Computed values

crystal, space group, case, theory, remark, result
monoclinic hafnium(IV) oxide, -, "H–Y complex (H_i–Y_Hf), charge +1, spin 1/2, about C1 symmetry, nucleus: O with 2 Hf at 2.14 to 2.17 Å and 1 Y at 2.39 Å, with the most spin", PBEsol on HSE06 geometries, -, isotropic ¹⁷O hyperfine coupling a -17.2 MHz; axial ¹⁷O hyperfine coupling b (A∥ = a + 2b) -69.0 MHz; quadrupole coupling eQVzz/h of ¹⁷O -7.81 MHz; net spin on the atom (in its Voronoi cell) 0.474 electrons
gaseous AsH2(tBu), -, name: (tert-butyl)arsine, G0W0@ωB97X-D3(BJ)//ωB97X-D3(BJ), -, "binding energy of occupied level 7 (counted from the highest, with levels of like energy grouped) 15.3 eV; binding energy of occupied level 8 (counted from the highest, with levels of like energy grouped) 15.5 eV; binding energy of occupied level 9 (counted from the highest, with levels of like energy grouped) 17.8 eV"
adsorbate-free In2O3(111) in the bixbyite structure, -, "surface In atom (bonded to 5 O, and to Cl of the adsorbate; 0.9 Å below the adsorbate-free surface's top heavy atom; one of 2 alike) beside reacted HCl (split into Cl (on In) and H (on O)), adsorbed at an areal density of 0.56/nm²", PBEsol ΔSCF on r2SCAN+rVV10 geometries, "its lab check passed, but had no case like this; other products may be lower", core-level In 3d5/2 binding-energy shift (relative to the substrate's own line) 0.23 eV
interstitial H near the interfaces of the Si(001)/SiO2/Hf0.5Zr0.5O2 stack, -, "0.7 Å into the amorphous SiO2 from interface 2, the first interface of SiO2 with Hf0.5Zr0.5O2, bonded to 1 O at charge +1, bonded to 1 Hf + 1 Zr at charge -1", HISS, "one site in one model; the H stays a proton, with its electrons on the stack's own atoms; its depth differs with its charge; the same calculation in HSE06 missed its lab check", effective correlation energy U (charge 0) -2.24 eV
elementary step NH2* + * → NH* + H* on NiAl(100) with Al termination, -, -, harmonic transition-state theory on r2SCAN+rVV10//rev-vdW-DF2, the same calculation in rev-vdW-DF2 missed its lab check on barriers, "log10 of the forward rate constant in s⁻¹ (200 °C) 0.3; log10 of the forward rate constant in s⁻¹ (300 °C) 2.5; log10 of the forward rate constant in s⁻¹ (400 °C) 4.2; log10 of the backward rate constant in s⁻¹ (300 °C, per site at unit coverages) 5.0"
"(11-20) face of 4H-SiC, initially bare, after uptake of 14.9 H per square nanometre", -, surface area of 1.07 nm² per cell, r2SCAN+rVV10, -, mean Bader charge before the modification (surface Si bonded to 1 H of the added atoms) 2.75 e; mean Bader charge after the modification (surface Si bonded to 1 H of the added atoms) 2.88 e; mean length of the intact back bonds to C before the modification (surface Si bonded to 1 H of the added atoms) 1.792 Å; mean length of the intact back bonds to C after the modification (surface Si bonded to 1 H of the added atoms) 1.870 Å
2H-molybdenum(IV) telluride, "P6_3/mmc, #194", Mo-site Sr (Sr_Mo), r2SCAN+rVV10, the spin is unsure, "unpaired electrons (charge -2) 2; local moment on the Sr atom (charge -2, in its PAW sphere) 0.04 μB"
"Mg-substituted InSb (F-43m, 3.12% Mg occupancy on the In site, 4.5×10²⁰ cm⁻³)", -, "regular array of uncharged dopant atoms, r2SCAN+rVV10-optimized cell of the undoped host, spin-orbit effects omitted", TASK on r2SCAN geometries, not checked against measurements, shift of the valence band edge on doping (aligned at the host's cores) 0.028 eV; spectral weight kept by the valence band edge 99 %; share of the valence band edge on Mg 0.2 %; shift of the conduction band edge on doping (aligned at the host's cores) 0.110 eV; spectral weight kept by the conduction band edge 95 %; share of the conduction band edge on Mg 0.3 %
CH2 adsorbed on Si-terminated TaSi2(10-12) precovered with 15.7 Si per nm², -, 1.53 nm² cell, rev-vdW-DF2, the layer has a lower arrangement that the search missed; the layer is metastable, net Bader charge on the adsorbate -1.26 e; work function change on adsorption -0.14 eV; highest harmonic wavenumber of the adsorbate 3016 cm-1
rock-salt magnesium monoxide, -, "Mg-site Pt (Pt_Mg), charge +1, spin 1/2, about D4h symmetry, nucleus: Pt with 6 O at 2.06 to 2.26 Å, part of the defect and with the most spin", HSE06 hybrid DFT, "transition-metal guests' couplings missed their lab check; much of the isotropic part may be the PAW potential's error; the orbital term is left out, and may be large", principal ¹⁹⁵Pt hyperfine value (smallest in size) 290 MHz; principal ¹⁹⁵Pt hyperfine value (middle in size) -434 MHz; principal ¹⁹⁵Pt hyperfine value (largest in size) -434 MHz; core-polarization part of the isotropic ¹⁹⁵Pt hyperfine coupling -1282 MHz
Mo3Si (trimolybdenum silicide), "Pm-3n, #223", "interstitial S diffusion, at the highest-energy saddle point for 3D diffusion, S coordinated by 3 Mo and 2 Si", r2SCAN meta-GGA, -, Bader charge of S -1.24 e; Bader volume of S 14.1 Å³
"thermal ALD of Ir on Ir(111) from Ir(hfac)(CO)2, then N2O", -, "doses: 10 Pa for 2 s then 100 Pa for 10 s, with 5 s purges, hfac: hexafluoroacetylacetonate", a mean-field microkinetic model on optB88-vdW//rev-vdW-DF2 (worse than guessing on published processes), "this model missed its lab check; the model has no sink for the precursor's carbon, so any that stays limits growth; no sign that the precursor is stable; near this end, the outcome rests on a by-product's vapour pressure, which is very unsure", highest temperature of the ALD window (scanned from 50 to 400 °C) 400 °C